Simulation summary

Task: estimate the DFT (PBEsol) result for calcium aluminum chloride (CaAlCl<sub>6</sub>) in Fm-3m.
Answer: ΔH<sub>f</sub> -1.5 eV atom⁻¹

Task: estimate the HSE06 hybrid DFT result for CaMgSb2 in I4/mmm (remark: doubtful: it includes the strain energy of another functional's geometry).
Answer: ΔH<sub>f</sub> -0.7 eV atom⁻¹